Relaxed structures from a DFT study of these cases:
- C on Si's site with added H near the interface of Si3N4 on Si(001)
- C on Si's site near the interface of Si3N4 on Si(001)

They can include metastable forms and reference structures, such as a clean host or a free molecule. Learned potentials proposed many of the starting structures, and made any amorphous part.

A periodic cell (CH18N72Si162, charge -2), relaxed in r2SCAN:
253
Lattice="11.5491 0 0 0 11.5491 0 0.5542 0.4135 28.1478" pbc="T T T"
N 6.856 3.538 0.021
N 11.397 5.029 0.076
Si 6.566 8.948 0.05
N 6.551 10.637 0.113
H 0.137 5.973 0.305
N 4.038 3.939 0.457
N 4.155 0.213 0.563
Si 9.712 0.455 0.807
Si 9.922 4.561 0.982
Si 9.722 8.466 0.973
Si 2.478 3.468 1.149
Si 5.641 3.805 1.22
Si 2.544 11.52 1.24
Si 2.819 7.731 1.343
Si 5.643 11.414 1.415
Si 5.213 7.831 1.552
Si 9.966 2.373 2.224
Si 2.128 5.673 2.366
Si 9.772 6.392 2.383
Si 5.891 5.809 2.528
Si 9.636 10.204 2.489
Si 5.987 1.921 2.581
Si 2.158 9.641 2.59
Si 2.26 1.809 2.703
Si 5.722 9.677 2.935
Si 8.032 2.166 3.731
Si 0.18 6.056 3.727
Si 0.196 2.148 3.799
Si 7.881 6.053 3.793
Si 0.094 9.877 3.794
Si 3.968 5.779 3.908
Si 7.831 9.845 3.965
Si 4.137 1.936 4.057
Si 3.843 9.73 4.229
Si 0.181 4.105 5.135
Si 7.934 4.077 5.141
Si 0.159 0.226 5.217
Si 7.895 0.273 5.239
Si 0.157 7.921 5.19
Si 4.043 3.928 5.321
Si 7.862 7.89 5.279
Si 3.944 7.704 5.354
Si 4.002 0.124 5.498
Si 9.804 0.186 6.629
Si 2.063 4.025 6.592
Si 6.019 4.032 6.583
Si 9.83 4.054 6.553
Si 5.933 7.84 6.634
Si 9.805 7.859 6.629
Si 2.012 0.198 6.705
Si 6.008 0.191 6.697
Si 2.014 7.841 6.657
Si 2.049 2.146 8.011
Si 5.972 2.147 8.002
Si 9.812 2.148 7.957
Si 2.05 5.921 7.995
Si 5.965 5.924 7.988
Si 9.805 5.923 7.999
Si 2.062 9.775 8.005
Si 5.968 9.767 7.997
Si 9.799 9.799 8.005
Si 4.011 2.147 9.33
Si 4.006 5.946 9.318
Si 4.015 9.779 9.333
Si 11.698 2.144 9.385
Si 7.9 2.151 9.353
Si 7.862 5.918 9.377
Si 11.721 5.907 9.395
Si 7.862 9.769 9.39
Si 11.723 9.778 9.406
Si 4.018 0.183 10.639
Si 7.852 0.215 10.682
Si 11.751 0.209 10.718
Si 3.998 4.061 10.72
Si 4.008 7.846 10.715
Si 7.839 4.023 10.807
Si 11.744 4.024 10.819
Si 7.86 7.825 10.761
Si 11.72 7.826 10.763
Si 5.898 0.278 12.028
Si 9.792 11.69 11.999
Si 2.16 0.257 12.067
Si 9.794 4.06 12.127
Si 2.108 7.838 12.123
Si 5.911 7.832 12.11
Si 9.789 7.787 12.12
Si 2.159 4.024 12.19
Si 5.853 4.022 12.154
Si 9.796 2.059 13.316
Si 2.087 9.851 13.345
Si 5.971 9.866 13.284
Si 9.792 9.763 13.363
Si 2.405 2.106 13.583
Si 5.604 2.122 13.555
Si 2.123 5.947 13.584
Si 5.875 5.92 13.557
Si 9.799 5.925 13.606
Si 7.769 2.018 14.551
Si 11.797 2.027 14.614
Si 4.053 10.064 14.589
Si 7.858 9.744 14.68
Si 11.713 9.786 14.717
C 4.007 2.12 14.827
Si 7.798 5.851 14.931
Si 11.76 5.935 14.995
Si 4.007 5.883 15.061
Si 4.112 8.206 15.945
Si 7.851 11.713 15.936
Si 3.99 0.514 15.973
Si 11.634 11.726 16.028
Si 7.873 3.749 16.082
Si 11.713 3.803 16.1
Si 7.761 7.88 16.151
Si 11.841 7.987 16.248
Si 4.006 3.517 16.327
H 9.597 9.801 17.165
Si 9.68 0.692 17.282
Si 9.802 3.147 17.264
Si 9.736 8.309 17.299
Si 5.984 11.74 17.323
Si 2.004 0.266 17.355
Si 5.875 8.54 17.436
Si 2.372 8.69 17.371
Si 6.171 3.182 17.596
Si 1.817 3.28 17.685
N 5.938 10.167 18.124
N 2.16 10.273 18.229
N 6.286 1.536 18.444
N 1.62 1.635 18.472
N 2.786 7.441 18.534
H 6.415 6.737 18.835
N 5.664 7.415 18.753
N 9.812 3.997 18.859
N 6.637 4.317 18.912
N 1.363 4.511 18.913
H 11.589 7.183 18.893
H 6.626 10.154 18.885
N 4.027 5.098 19.407
Si 4.19 6.834 19.388
N 11.157 9.896 19.42
Si 9.944 11.159 19.383
Si 1.368 7.34 19.515
Si 8.224 4.063 19.636
Si 9.844 8.716 19.597
Si 11.346 4.244 19.727
Si 1.276 10.16 19.755
Si 0.787 1.366 20.032
N 8.773 10.078 20.115
N 10.679 0.859 20.241
Si 6.423 1.68 20.191
Si 5.372 4.292 20.157
Si 2.481 4.893 20.234
H 10.057 1.644 20.403
N 1.653 8.741 20.526
N 7.828 2.62 20.595
N 0.512 2.925 20.639
N 5.109 2.697 20.682
N 1.754 6.334 20.793
N 1.611 11.538 20.79
H 4.013 10.249 20.86
N 9.313 7.761 20.974
H 6.148 8.674 21.006
N 8.395 5.05 21.057
N 10.961 5.067 21.245
N 4.165 7.164 21.174
N 6.005 0.56 21.492
Si 2.587 7.723 21.51
N 5.786 5.089 21.642
H 6.524 5.78 21.579
Si 8.368 9.218 21.58
Si 9.602 6.147 21.657
N 6.637 9.221 21.715
N 3.095 4.374 21.792
N 4.001 10.394 21.872
Si 11.257 3.49 22.021
Si 8.304 3.591 21.967
Si 4.897 1.793 22.139
Si 4.293 5.696 22.193
Si 2.663 11.473 22.212
Si 5.715 10.572 22.276
N 3.182 1.573 22.353
N 9.79 2.782 22.36
H 11.6 8.759 22.468
Si 2.512 3.106 22.816
H 11.032 11.565 22.789
N 11.315 7.972 23.04
N 2.417 8.079 23.098
N 0.827 3.042 23.199
N 8.973 9.537 23.218
N 9.295 6.412 23.399
N 7.995 3.807 23.684
N 8.231 0.942 23.843
N 5.449 2.029 23.802
Si 9.823 8.081 23.817
N 2.107 10.838 23.793
N 10.901 11.519 23.8
Si 9.111 2.415 23.88
N 4.226 5.94 23.9
Si 1.113 7.43 23.92
N 6.063 10.818 23.988
N 1.364 5.787 24.079
H 4.447 7.92 24.218
Si 9.236 11.077 24.168
Si 2.678 9.246 24.301
Si 6.596 0.878 24.432
N 3.088 3.525 24.357
H 0.603 5.275 24.516
Si 8.395 5.322 24.461
Si 2.832 5.198 24.732
N 4.313 8.819 24.672
Si 11.991 2.744 24.824
Si 0.809 11.538 24.765
N 7.046 6.296 24.869
Si 5.499 5.634 25.006
N 10.282 2.512 25.05
Si 4.471 2.789 25.055
N 1.414 8.434 25.314
Si 5.569 9.764 25.274
N 1.3 1.487 25.519
N 10.103 8.394 25.542
N 5.241 4.133 25.779
N 8.814 10.832 25.843
N 11.949 4.082 25.89
N 9.113 4.878 25.996
N 11.898 10.713 26.138
N 6.582 1.003 26.176
Si 10.307 3.719 26.236
N 3.931 1.724 26.301
N 6.988 8.836 26.263
Si 11.671 9.035 26.255
Si 8.823 9.221 26.347
Si 6.773 7.075 26.429
N 2.817 5.335 26.471
N 4.749 10.575 26.5
N 5.197 6.514 26.553
Si 2.312 1.715 26.933
Si 5.041 0.626 26.994
H 4.056 10.025 26.991
Si 8.007 11.933 27.027
Si 4.445 5.059 27.063
Si 1.418 4.573 27.151
H 10.256 3.246 27.616
Si 8.589 5.082 27.674
N 7.8 6.584 27.667
Si 11.999 11.076 27.822
N 9.044 1.32 27.889
N 2.065 3.181 27.923
N 11.604 9.245 28.018
N 2.042 11.882 27.984
H 7.747 2.983 28.119
H 8.382 7.313 28.067
H 2.986 8.328 28.059
N 8.847 9.002 28.056

A periodic cell (CH18N72Si162, charge -2), relaxed in r2SCAN:
253
Lattice="11.5491 0 0 0 11.5491 0 0.5542 0.4135 28.1478" pbc="T T T"
N 6.858 3.539 0.02
Si 6.568 8.95 0.049
N 11.398 5.031 0.075
N 6.554 10.638 0.112
H 0.139 5.974 0.303
N 4.04 3.941 0.456
N 4.158 0.214 0.562
Si 9.715 0.457 0.806
Si 9.924 4.563 0.981
Si 9.724 8.467 0.973
Si 2.481 3.469 1.148
Si 5.643 3.807 1.219
Si 2.547 11.522 1.239
Si 2.822 7.733 1.342
Si 5.646 11.416 1.414
Si 5.217 7.833 1.552
Si 9.968 2.375 2.224
Si 2.131 5.675 2.364
Si 9.775 6.394 2.382
Si 5.894 5.811 2.527
Si 9.64 10.206 2.488
Si 5.99 1.923 2.58
Si 2.161 9.642 2.59
Si 2.263 1.811 2.703
Si 5.725 9.678 2.934
Si 8.035 2.168 3.73
Si 0.184 6.058 3.726
Si 0.199 2.15 3.798
Si 7.885 6.055 3.792
Si 0.098 9.879 3.793
Si 3.971 5.782 3.907
Si 7.835 9.847 3.963
Si 4.14 1.938 4.056
Si 3.847 9.732 4.229
Si 0.185 4.107 5.134
Si 7.937 4.079 5.14
Si 0.163 0.228 5.216
Si 7.898 0.275 5.238
Si 0.161 7.923 5.189
Si 4.047 3.93 5.319
Si 7.866 7.892 5.278
Si 3.948 7.705 5.353
Si 4.005 0.127 5.497
Si 9.807 0.189 6.628
Si 2.066 4.027 6.591
Si 6.022 4.034 6.582
Si 9.834 4.056 6.551
Si 5.936 7.842 6.633
Si 9.809 7.862 6.628
Si 2.016 0.2 6.705
Si 6.011 0.193 6.696
Si 2.018 7.843 6.657
Si 2.052 2.148 8.01
Si 5.975 2.149 8.001
Si 9.815 2.151 7.956
Si 2.054 5.923 7.995
Si 5.968 5.927 7.987
Si 9.808 5.926 7.998
Si 2.065 9.777 8.004
Si 5.972 9.77 7.996
Si 9.802 9.802 8.004
Si 4.014 2.149 9.329
Si 4.01 5.948 9.317
Si 4.019 9.781 9.332
Si 11.701 2.147 9.384
Si 7.903 2.153 9.351
Si 7.865 5.921 9.376
Si 11.724 5.909 9.394
Si 7.865 9.772 9.389
Si 11.726 9.78 9.404
Si 4.021 0.185 10.638
Si 7.855 0.217 10.681
Si 11.754 0.212 10.716
Si 4.001 4.063 10.72
Si 4.012 7.848 10.715
Si 7.841 4.026 10.806
Si 11.747 4.026 10.818
Si 7.863 7.827 10.76
Si 11.723 7.828 10.762
Si 5.901 0.28 12.027
Si 9.795 11.691 11.998
Si 2.162 0.259 12.065
Si 9.797 4.06 12.126
Si 2.11 7.84 12.121
Si 5.914 7.834 12.109
Si 9.792 7.788 12.118
Si 2.161 4.026 12.189
Si 5.856 4.024 12.153
Si 9.798 2.06 13.315
Si 2.089 9.854 13.343
Si 5.973 9.867 13.283
Si 9.794 9.764 13.362
Si 2.406 2.107 13.582
Si 5.606 2.123 13.555
Si 2.126 5.949 13.583
Si 5.878 5.922 13.556
Si 9.802 5.926 13.604
Si 7.77 2.018 14.551
Si 11.799 2.028 14.613
Si 4.054 10.067 14.587
Si 7.86 9.745 14.678
Si 11.715 9.788 14.715
C 4.009 2.121 14.826
Si 7.802 5.852 14.929
Si 11.763 5.936 14.993
Si 4.01 5.885 15.06
Si 4.114 8.208 15.942
Si 7.852 11.713 15.937
Si 3.992 0.515 15.973
Si 11.636 11.727 16.027
Si 7.875 3.75 16.081
Si 11.715 3.804 16.099
Si 7.764 7.881 16.149
Si 11.844 7.987 16.246
Si 4.008 3.518 16.327
H 9.601 9.8 17.162
Si 9.681 0.693 17.282
Si 9.804 3.148 17.263
Si 9.739 8.309 17.298
Si 5.985 11.737 17.324
Si 2.005 0.267 17.355
Si 5.877 8.538 17.433
Si 2.374 8.69 17.37
Si 6.172 3.181 17.596
Si 1.819 3.28 17.685
N 5.939 10.163 18.125
N 2.161 10.273 18.227
N 6.286 1.535 18.445
N 1.621 1.635 18.471
N 2.787 7.442 18.533
N 5.667 7.404 18.744
H 6.402 6.705 18.795
N 9.813 3.997 18.858
N 6.638 4.316 18.911
N 1.365 4.511 18.912
H 11.591 7.182 18.892
H 6.628 10.151 18.886
N 4.029 5.098 19.407
Si 4.191 6.833 19.386
N 11.158 9.897 19.42
Si 9.945 11.161 19.383
Si 1.369 7.34 19.514
Si 8.226 4.063 19.636
Si 9.844 8.717 19.597
Si 11.347 4.245 19.726
Si 1.277 10.16 19.754
Si 0.789 1.366 20.031
N 8.774 10.079 20.116
N 10.681 0.86 20.241
Si 6.425 1.68 20.191
Si 5.374 4.292 20.157
Si 2.482 4.893 20.234
H 10.059 1.645 20.405
N 1.655 8.742 20.525
N 7.83 2.62 20.594
N 0.515 2.926 20.639
N 5.111 2.697 20.682
N 1.756 6.335 20.793
N 1.613 11.539 20.79
H 4.014 10.247 20.861
N 9.314 7.762 20.973
H 6.146 8.666 21.02
N 8.397 5.051 21.056
N 10.963 5.068 21.244
N 4.167 7.166 21.171
N 6.006 0.56 21.492
Si 2.589 7.724 21.509
N 5.788 5.09 21.641
H 6.525 5.781 21.577
Si 8.369 9.219 21.58
Si 9.604 6.148 21.656
N 6.639 9.221 21.719
N 3.097 4.375 21.792
N 4.003 10.394 21.872
Si 11.259 3.491 22.02
Si 8.306 3.591 21.966
Si 4.898 1.794 22.139
Si 4.295 5.697 22.191
Si 2.664 11.474 22.212
Si 5.716 10.572 22.277
N 3.184 1.575 22.353
N 9.792 2.783 22.36
H 11.602 8.764 22.471
Si 2.514 3.108 22.815
H 11.034 11.57 22.789
N 11.318 7.973 23.039
N 2.42 8.08 23.097
N 0.829 3.043 23.199
N 8.976 9.539 23.218
N 9.297 6.413 23.398
N 7.997 3.808 23.683
N 8.233 0.943 23.843
N 5.451 2.031 23.802
Si 9.826 8.082 23.816
N 2.108 10.839 23.793
N 10.903 11.522 23.8
Si 9.113 2.416 23.88
N 4.228 5.941 23.899
Si 1.116 7.431 23.919
N 6.064 10.821 23.989
N 1.366 5.788 24.077
H 4.45 7.923 24.215
Si 9.238 11.078 24.168
Si 2.68 9.248 24.301
Si 6.598 0.88 24.433
N 3.09 3.526 24.357
H 0.604 5.277 24.513
Si 8.397 5.323 24.46
Si 2.834 5.2 24.731
N 4.315 8.82 24.672
Si 11.992 2.745 24.824
Si 0.81 11.539 24.765
N 7.047 6.297 24.868
N 10.284 2.514 25.049
Si 5.5 5.636 25.005
Si 4.473 2.791 25.055
N 1.416 8.434 25.313
Si 5.571 9.765 25.274
N 1.302 1.487 25.519
N 10.105 8.395 25.541
N 5.243 4.135 25.778
N 8.816 10.834 25.842
N 11.95 4.083 25.89
N 9.114 4.879 25.995
N 11.9 10.714 26.138
N 6.585 1.005 26.176
Si 10.308 3.72 26.236
N 3.933 1.726 26.3
N 6.99 8.837 26.262
Si 11.673 9.036 26.255
Si 8.825 9.222 26.346
Si 6.775 7.076 26.428
N 2.819 5.336 26.471
N 4.751 10.576 26.501
N 5.199 6.516 26.552
Si 2.314 1.716 26.933
Si 5.043 0.627 26.994
H 4.058 10.027 26.992
Si 8.009 11.935 27.026
Si 4.447 5.061 27.062
Si 1.42 4.574 27.15
H 10.256 3.247 27.615
Si 8.591 5.084 27.673
N 7.801 6.585 27.666
Si 12.001 11.076 27.822
N 9.047 1.322 27.889
N 2.067 3.183 27.923
N 11.607 9.244 28.017
N 2.044 11.883 27.984
H 7.749 2.984 28.118
H 8.386 7.315 28.063
H 2.991 8.33 28.058
N 8.849 9.003 28.055

A periodic cell (CH18N72Si162, charge -1, net moment 1 μB), relaxed in r2SCAN:
253
Lattice="11.5491 0 0 0 11.5491 0 0.5542 0.4135 28.1478" pbc="T T T"
N 6.862 3.536 0.026
Si 6.567 8.948 0.044
N 11.403 5.028 0.082
N 6.555 10.637 0.116
H 0.127 5.982 0.288
N 4.041 3.941 0.46
N 4.158 0.215 0.567
Si 9.716 0.454 0.804
Si 9.925 4.56 0.979
Si 9.724 8.466 0.97
Si 2.482 3.467 1.147
Si 5.644 3.805 1.218
Si 2.548 11.52 1.239
Si 2.82 7.729 1.341
Si 5.648 11.414 1.413
Si 5.217 7.833 1.552
Si 9.968 2.37 2.223
Si 2.13 5.671 2.363
Si 9.773 6.389 2.383
Si 5.892 5.81 2.526
Si 9.637 10.201 2.49
Si 5.992 1.92 2.581
Si 2.163 9.64 2.59
Si 2.266 1.809 2.705
Si 5.725 9.677 2.936
Si 8.036 2.164 3.733
Si 0.182 6.057 3.724
Si 0.2 2.148 3.798
Si 7.882 6.053 3.793
Si 0.097 9.877 3.791
Si 3.97 5.777 3.907
Si 7.833 9.844 3.968
Si 4.143 1.933 4.059
Si 3.846 9.732 4.23
Si 0.182 4.105 5.132
Si 7.935 4.076 5.138
Si 0.162 0.225 5.213
Si 7.897 0.271 5.24
Si 0.158 7.922 5.185
Si 4.047 3.926 5.317
Si 3.949 7.703 5.348
Si 7.864 7.888 5.278
Si 4.005 0.124 5.501
Si 9.83 4.055 6.549
Si 9.807 0.185 6.627
Si 2.064 4.027 6.585
Si 6.021 4.03 6.58
Si 2.018 7.844 6.649
Si 5.935 7.839 6.631
Si 9.808 7.859 6.627
Si 2.014 0.201 6.703
Si 6.012 0.19 6.697
Si 2.045 2.149 8.008
Si 5.974 2.147 8.001
Si 9.812 2.149 7.955
Si 2.052 5.923 7.989
Si 5.967 5.924 7.985
Si 9.808 5.923 8
Si 2.064 9.775 8.001
Si 5.971 9.766 7.997
Si 9.802 9.798 8.008
Si 4.01 2.151 9.324
Si 4.008 5.949 9.311
Si 4.018 9.781 9.328
Si 7.901 2.15 9.351
Si 11.697 2.147 9.382
Si 7.864 5.918 9.373
Si 11.726 5.906 9.393
Si 7.864 9.769 9.391
Si 11.728 9.777 9.404
Si 4.018 0.186 10.632
Si 7.853 0.216 10.681
Si 11.752 0.21 10.71
Si 3.998 4.065 10.713
Si 4.011 7.848 10.709
Si 7.841 4.024 10.8
Si 11.745 4.023 10.817
Si 7.865 7.823 10.757
Si 11.724 7.824 10.761
Si 5.896 0.279 12.025
Si 9.795 11.688 11.995
Si 2.16 0.259 12.06
Si 5.853 4.023 12.147
Si 9.795 4.062 12.124
Si 2.113 7.838 12.121
Si 5.914 7.833 12.104
Si 9.792 7.787 12.118
Si 2.162 4.026 12.187
Si 9.8 2.06 13.307
Si 2.084 9.854 13.34
Si 5.969 9.867 13.283
Si 9.794 9.762 13.361
Si 2.404 2.107 13.579
Si 5.61 2.122 13.552
Si 2.129 5.944 13.585
Si 5.879 5.921 13.552
Si 9.799 5.926 13.605
Si 7.772 2.021 14.546
Si 11.801 2.027 14.61
Si 4.049 10.06 14.584
Si 7.859 9.744 14.677
Si 11.712 9.786 14.714
C 4.01 2.122 14.818
Si 7.801 5.854 14.927
Si 11.763 5.935 14.991
Si 4.015 5.883 15.057
Si 4.112 8.205 15.946
Si 7.853 11.718 15.931
Si 3.994 0.509 15.966
Si 11.635 11.727 16.024
Si 7.877 3.75 16.078
Si 11.715 3.802 16.096
Si 7.763 7.88 16.151
Si 11.841 7.987 16.245
Si 4.005 3.53 16.321
H 9.604 9.801 17.145
Si 9.682 0.69 17.283
Si 9.803 3.153 17.267
Si 9.739 8.31 17.3
Si 5.987 11.744 17.322
Si 2.004 0.268 17.355
Si 5.876 8.542 17.436
Si 2.372 8.688 17.373
Si 6.176 3.187 17.599
Si 1.817 3.283 17.688
N 5.946 10.17 18.116
N 2.159 10.274 18.222
N 6.285 1.541 18.441
N 1.623 1.638 18.467
N 2.784 7.439 18.53
N 5.66 7.417 18.748
H 6.419 6.749 18.847
N 9.814 4 18.857
N 6.641 4.32 18.91
N 1.364 4.513 18.909
H 11.59 7.187 18.89
H 6.624 10.158 18.885
N 4.029 5.098 19.404
Si 4.189 6.834 19.388
N 11.158 9.899 19.415
Si 9.945 11.161 19.388
Si 1.368 7.34 19.516
Si 8.227 4.066 19.639
Si 9.845 8.719 19.6
Si 11.348 4.247 19.73
Si 1.277 10.162 19.755
Si 0.791 1.369 20.034
N 8.774 10.081 20.116
N 10.682 0.865 20.235
Si 6.425 1.683 20.193
Si 5.374 4.294 20.157
Si 2.483 4.892 20.235
H 10.06 1.647 20.41
N 1.656 8.743 20.523
N 7.831 2.622 20.593
N 0.518 2.929 20.639
N 5.111 2.699 20.68
N 1.755 6.334 20.792
N 1.614 11.54 20.787
H 4.016 10.248 20.861
N 9.313 7.763 20.972
H 6.145 8.67 21.017
N 8.399 5.052 21.058
N 10.963 5.069 21.245
N 4.166 7.165 21.171
N 6.007 0.562 21.491
Si 2.59 7.725 21.51
N 5.788 5.092 21.641
H 6.527 5.782 21.579
Si 8.368 9.22 21.583
Si 9.605 6.149 21.658
N 6.639 9.223 21.717
N 3.099 4.375 21.792
N 4.003 10.396 21.872
Si 11.26 3.491 22.023
Si 8.307 3.592 21.968
Si 4.898 1.796 22.139
Si 4.296 5.698 22.194
Si 2.666 11.474 22.213
Si 5.716 10.573 22.278
N 3.184 1.575 22.352
N 9.793 2.781 22.359
H 11.602 8.77 22.48
Si 2.515 3.108 22.817
H 11.035 11.564 22.791
N 11.317 7.973 23.038
N 2.419 8.081 23.097
N 0.83 3.043 23.2
N 8.976 9.539 23.22
N 9.298 6.414 23.399
N 7.999 3.809 23.684
N 8.233 0.943 23.845
N 5.451 2.031 23.803
Si 9.826 8.082 23.818
N 2.109 10.84 23.793
N 10.903 11.52 23.802
Si 9.114 2.416 23.881
N 4.229 5.941 23.901
Si 1.115 7.431 23.919
N 6.064 10.821 23.99
N 1.367 5.788 24.078
H 4.45 7.923 24.219
Si 9.238 11.079 24.169
Si 2.68 9.248 24.301
Si 6.598 0.88 24.433
N 3.091 3.526 24.358
H 0.604 5.276 24.511
Si 8.398 5.324 24.461
Si 2.835 5.2 24.733
N 4.314 8.82 24.675
Si 11.994 2.745 24.825
Si 0.811 11.539 24.765
N 7.049 6.298 24.872
Si 5.502 5.636 25.007
N 10.285 2.514 25.051
Si 4.473 2.792 25.056
N 1.416 8.434 25.313
Si 5.569 9.767 25.275
N 1.302 1.487 25.522
N 10.105 8.395 25.544
N 5.244 4.135 25.781
N 8.817 10.834 25.846
N 11.952 4.084 25.892
N 9.115 4.88 25.997
N 11.902 10.713 26.139
N 6.585 1.005 26.178
Si 10.31 3.72 26.236
N 3.933 1.728 26.304
N 6.99 8.837 26.27
Si 11.674 9.035 26.254
Si 8.827 9.222 26.348
Si 6.776 7.074 26.431
N 2.82 5.335 26.474
N 4.753 10.576 26.506
N 5.2 6.516 26.556
Si 2.314 1.717 26.934
Si 5.043 0.629 26.994
H 4.053 10.029 26.989
Si 8.009 11.934 27.026
Si 4.448 5.06 27.063
Si 1.421 4.575 27.151
H 10.255 3.248 27.616
Si 8.59 5.082 27.673
N 7.799 6.583 27.674
Si 12.003 11.076 27.821
N 9.044 1.321 27.895
N 2.066 3.183 27.928
N 11.608 9.246 28.02
N 2.043 11.884 27.988
H 7.753 2.98 28.123
H 8.387 7.312 28.067
H 2.989 8.325 28.057
N 8.85 9.002 28.058
